Calculated properties

1. CdTe (cadmium telluride) (space group Pbca, #61): HSE06+D3 magnetization M 0.00 μB/atom
2. CaFe₈As₂₅ (calcium iron arsenide) (space group Pm3̄, #200): DFT-r2SCAN average volume per atom 17.1 Å^3/atom
3. YCoSi (yttrium cobalt silicide) (space group P6₃/mmc, #194), (101̄1) facet: DFT-r2SCAN E_vac − E_F 3.45 eV
4. Gd2SnO4 (space group P21/m): r2SCAN+rVV10 maximum local magnetic moment 6.85 Bohr magnetons, saturation magnetization 0.00 T, energy of the lowest non-ferromagnetic order relative to the ferromagnetic state -4 meV per magnetic atom
5. VFeP (vanadium iron phosphide) (space group Pnma, #62): DFT-r2SCAN calculated band gap E_g 0.00 eV
6. MgIn₂Ga intermetallic (space group I4/mcm, #140): DFT-r2SCAN magnetization M 0.00 μB/atom
7. KVO₃ (potassium vanadium oxide) (space group Pbcm, #57): r2SCAN+rVV10 formation enthalpy -2.57 eV per atom [measured: formation enthalpy = -1170 kJ/mol (orthorhombic)]
8. RbFe₂F₆ (rubidium iron fluoride) (space group Pnma, #62): DFT-HSE06 (remark: from a coarse k-mesh) average altermagnetic spin splitting (HSE06) 0.000 eV